{"formula": "PtSSe/PtS2 heterobilayer (PtSSe on top, ordered S-Pt-Se from the bottom) under interlayer sliding from AbC AcB to AbC BaC stacking", "case": "site order bottom to top, uppercase = anion, coherently strained layers", "xc": "DFT (LDA)", "remark": "not checked against measurements", "peak interlayer shear stress out of AbC AcB stacking [MPa]": 756}
{"formula": "bilayer of GaSe-type GaInS2 (S-In-Ga-S from the bottom) on ZrS2 sliding from AbC AbbA to AbC BccB stacking", "case": "site order bottom to top, uppercase = anion, coherently strained layers", "xc": "r²SCAN+rVV10", "remark": "not checked against measurements; the shear stress is rough", "peak interlayer shear stress (out of AbC AbbA stacking) [MPa]": 333}
{"formula": "bilayer of GaSe-type Ga2SSe (Se-Ga-Ga-S from the bottom) on SnS2 sliding from AbC AccA to AbC BaaB stacking", "case": "site order bottom to top, uppercase = anion, coherently strained layers", "xc": "DFT (LDA)", "remark": "not checked against measurements", "τ_max out of AbC AccA stacking [MPa]": 415}